DFT results

Within DFT-LDA, polar orthorhombic (Pca21) HfO<sub>2</sub> with Si on 6.25% of the cation sites (lattice-matched to the polar phase's (001) plane under -2% biaxial strain, own minimum-energy orientation, cation disorder from a single Hf<sub>30</sub>Si<sub>2</sub>O<sub>64</sub> SQS) (remark: not checked against measurements) is found to have a pseudocubic short-axis length of 4.849 Å, an intermediate pseudocubic lattice parameter of 5.043 Å and a longest pseudocubic lattice parameter of 5.103 Å.

Within r2SCAN meta-GGA, O vacancy with added F near the amorphous SiO<sub>2</sub>/amorphous InGaZnO<sub>4</sub> interface (3.1 Å from interface 2 on the amorphous InGaZnO<sub>4</sub> side) (remark: one site in one model; a lower structure may be missing; not checked against measurements) is found to have an E<sub>reaction</sub> (passivation, F<sub>2</sub> reservoir) at E<sub>F</sub> = E<sub>midgap</sub> of amorphous InGaZnO<sub>4</sub>, negative for exothermic of -4.16 eV and a reaction energy for passivating the defect with HF and liberating 1/2 H<sub>2</sub>, Fermi level at the middle of the amorphous InGaZnO<sub>4</sub> band gap (exothermic negative) of -1.34 eV.

An O atom (bonded to Ru, and to In of the surface) of intact adsorbed RuO4 on bare a-InGaZnO<sub>4</sub> (areal coverage of 0.86 per square nanometer) was studied in r2SCAN ΔSCF on r2SCAN+rVV10 geometries (remark: not checked against measurements; one small patch, and a learned potential made the glass; less sure, as electrons probably drifted into a level that the hole pulls down), where its O 1s core-level shift (CLS) from the line of O bound to Ru in gas-phase RuO<sub>4</sub> equals -2.95 eV and its final-state effect on the O 1s core-electron binding energy shift from O bonded to Ru in gaseous RuO<sub>4</sub> equals -2.37 eV.

a free-standing (001) slab of polar orthorhombic (Pca21) Hf<sub>0.5</sub>Zr<sub>0.5</sub>O<sub>2</sub> with 8 cation layers (polar axis along c, alternating Hf and Zr planes, clean surfaces labeled by the as-cut polarization) was studied in r2SCAN+rVV10 (remark: not checked against measurements; the film left that phase as it relaxed, and what it became depends on the search), where its avg. O bond length (O CN = 2, positive polar face) equals 2.02 Å, its average Bader charge of O_2c on the P+ surface equals -1.27 e, its avg. O bond length (O CN = 3, positive polar face) equals 2.09 Å and its average Bader charge of O_3c on the P+ surface equals -1.32 e.

Within r2SCAN-D4//ωB97X-D3(BJ), the gas-phase ion-pair formation e⁻ + Co(MeCp)(CO)2 → Co(CO)2⁺ + MeCp⁻ + e⁻ (remark: not checked against measurements) is found to have a 0 K thermochemical threshold energy of 9.59 eV.

Within RPBE + a wind-force scattering model, the exchange of a solute Hf atom with a neighboring Ta vacancy in cubic Ta in Im-3m (migration path of 2.86 Å, initial-to-final site vector (0.5, 0.5, 0.5) in crystal coordinates) (remark: the same calculation in r2SCAN missed its lab check; its sign is often wrong in transition metals) is found to have a wind effective valence times resistivity, K, with the current parallel to the atomic jump (negative sign for a wind force along the electron flow) of 66 μΩ cm.

The reaction O-H* + Ru(tmm)(CO)3 → O-Ru(CO)3(tmm·H)* (Ru(tmm)(CO)3 = tricarbonyl(trimethylenemethane)ruthenium) at a full inhibitor layer of ethanol (bound by EtOH + OH* → C2H5O* + H2O; 5.4 per nm²), less one molecule per cell, on amorphous Al2O3 with 7.2 OH per nm² (1.11 nm² cell, gas at 10 Pa) was studied in transition-state theory on HSE06-D3(BJ)//r2SCAN+rVV10 (remark: not checked against measurements; one patch of a glass that a learned potential made; the slab has a lower form; with estimated vibrations), where its lg(k/s⁻¹) for the reaction starting from the adsorbed state, 250 °C equals -17.2.

Within HSE06-D3//r2SCAN+rVV10, SiH(NMe2)3 adsorbed on hydroxylated anatase TiO2(001), with 4.7 terminal OH per nm² (coverage 0.78 per nm², reacted: its Si on 1 O, rearranged, and in the adsorbate 1 Si-H bond opened and 1 N-H bond formed, and in the surface 1 O-H bond opened and 1 O-H bond formed) (remark: not checked against measurements; electrons probably enter the slab's conduction band, so it's sensitive to the cell and method; the real surface's reconstruction is left out; other products may be lower) is found to have a reactive adsorption energy relative to the gas-phase molecule (negative = exothermic) of -1.02 eV.

Within HSE06 on r2SCAN geometries, an O atom (bonded to 3 Ga; 3.74 Å from the defect) at interstitial H (charge -1; as H on metal; nearest metals Ga at 1.6 Å, Zn at 2.1 Å, Ga at 2.7 Å, Ga at 3.1 Å and Ga at 3.2 Å) in amorphous InGaZnO_x (In/Ga/Zn molar ratio 1/2/1) (remark: such values missed their lab check; a learned potential made the glass; usually not the lowest form at this charge; includes a lasting rearrangement of the glass) is found to have an oxygen-17 quadrupolar coupling C_Q of 5.75 MHz.

A Zn substitutional on Si in beta-Si<sub>3</sub>N<sub>4</sub> in P6<sub>3</sub>/m (charge -1, spin 1/2, about Cs symmetry, nucleus: Si with 4 N at 1.73 to 1.74 Å, 3.33 Å from the atom with the most spin, mean of 2 alike) was studied in r2SCAN on HSE06 geometries (remark: the isotropic part lacks core polarization), where its isotropic HFCC of ²⁹Si equals 3.46 MHz and its ²⁹Si dipolar hyperfine coupling T (A∥ = a<sub>iso</sub> + 2T) equals -0.47 MHz.

S on P's site at the coherent twin boundary on (111) in InP in F-43m (a rotation twin, charge +1) was studied in r2SCAN (VASP) (remark: not checked against measurements; uncertain by about 0.005 eV from the potential step across the fault), where its dopant segregation energy at the site closest to the fault plane, taken from the side of the polar fault with the lower dopant energy, negative values meaning segregation is favored equals -0.011 eV.

Within ωB97M-V/SMD//B3LYP-D4, NH<sub>2</sub>O⁻ attack on Si(OH)<sub>3</sub>-OH in aqueous solution with Si–O bond cleavage (1 M etchant, 3 more waters treated explicitly, associative channel) (remark: this method missed its lab check) is found to have a ΔE<sub>elec</sub> of the reactant complex vs. separated reactants of -91.1 kJ/mol, an electronic energy of the first transition state (Si-O bond formation) relative to the separated reactants of -49.7 kJ/mol, a ΔE<sub>el</sub>(separated reactants → intermediate adduct) of -75.0 kJ/mol, an electronic energy change from the isolated reactants to transition state 2 (Si-O bond dissociation) of -25.5 kJ/mol and an electronic energy of the post-reaction complex with respect to the separated reactants of -78.3 kJ/mol.

the gas-phase dissociative ionization e⁻ + SiMeBr → SiMe⁺ + Br + 2 e⁻ was studied in PBE0-D3(BJ)//ωB97X-D3(BJ) (remark: not checked against measurements), where its 0 K thermochemical threshold energy equals 10.94 eV.

Within a collision-limit estimate on PBE0-D3(BJ), the gas-phase reaction MgCp(NEt2) → MgCp + NEt2 (remark: not checked against measurements) is found to have a log10 of the upper limit to the high-pressure-limit rate constant (s⁻¹) at 200 °C of -12.1, a log10 of the upper limit to the high-pressure-limit rate constant (s⁻¹) at 300 °C of -6.7 and a log10 of the upper limit to the high-pressure-limit rate constant (s⁻¹) at 400 °C of -3.0.

Within HSE06 hybrid DFT, B2 IrAl in Pm-3m (remark: not checked against measurements) is found to have an A<sub>FS</sub> (sum of spin-up and spin-down) of 11.4 Å⁻², an average Fermi velocity of 9.94 ×10⁵ m/s and a g(E<sub>F</sub>), electronic density of states per atom at the Fermi level of 0.145 states/(eV atom).

the binding of the C<sub>3</sub>H<sub>6</sub>NO<sub>2</sub>⁻ anion to [Co(H<sub>2</sub>O)<sub>6</sub>]²⁺ yielding [Co(C<sub>3</sub>H<sub>6</sub>NO<sub>2</sub>)(H<sub>2</sub>O)<sub>4</sub>]⁺ + 2 H<sub>2</sub>O in water (ligand, in any protonation state: L-alaninate) was studied in r2SCAN-D4/SMD//B3LYP-D4 with no outer waters (remark: the same calculation in ωB97M-V/SMD missed its lab check; the method's mean absolute error on like measurements is 8.8 log units), where its log10 of the complex formation constant at 25 °C equals 13.9.